First-principles data

Task: estimate the AM05 result for CuS (P63mc).
Answer: density of states within about 0.4 eV of the Fermi level 0.785 states/eV per atom

Task: estimate the DFT-PBEsol result for MgPb4TeSe4 (I4/m).
Answer: formation energy -0.6 eV/atom

Task: estimate the DFT-PBEsol result for AlGa2ZnBa (I-4m2) (ε_[001] = +1%, uniaxial).
Answer: calculated band gap 0.0 eV

Task: estimate the DFT-PBEsol result for Hf3Al4B2 (R32).
Answer: bulk modulus 137 GPa

Task: estimate the DFT-PBEsol result for CoSi (Pnma) (-2.4% biaxial strain in the (001) plane).
Answer: calculated band gap 0.0 eV

Q: What does DD-PBE0 give for BiYK2S4 (P2/m)?
A: The calculated band gap is 3.2 eV.

Q: What does hybrid DFT (HSE06) give for Sn2Pt3S2 (R-3m)?
A: The volume is 20 Å³/atom.

Q: What does AM05 give for SnNiGe (F-43m)?
A: The volume is 18 Å³/atom.

Task: estimate the MACE-MPA-0 (machine-learned potential) result for TiAg2CaS4 (I-4).
Answer: shear modulus (Hill average) 9.43 GPa, Young's modulus (Hill average) 26.43 GPa, elastic constant C11 52.90 GPa, elastic constant C12 37.97 GPa, elastic constant C13 41.67 GPa and elastic constant C33 56.47 GPa

Q: What does DFT (LDA) give for ZnMgSr2 (R3m) (remark: doubtful: it relaxed to a cell whose proportions differ from the given one's by over 8%)?
A: The formation energy is 0.0 eV/atom.

Q: What does hybrid DFT (HSE06) give for NiPt2Ta (I-4m2)?
A: The calculated band gap is 0.0 eV.

Q: What does DFT-PBEsol give for Al4BAs5 (R3m)?
A: The electron effective mass is 0.10 m_e.